First-principles data

1. Ru(C6H6)(chd) adsorbed on Ru(10-15), chd: 1,3-cyclohexadiene: rev-vdW-DF2 (remark: some starts fell apart, so it may be short-lived) shortest bond from adsorbate Ru to surface Ru 2.65 Å, shortest bond from adsorbate C to surface Ru 2.15 Å, shortest bond from adsorbate H to surface Ru 1.92 Å, longest Ru-C bond length within the adsorbate 2.40 Å, longest C-C bond length within the adsorbate 1.54 Å, C-H bond length within the adsorbate 1.16 Å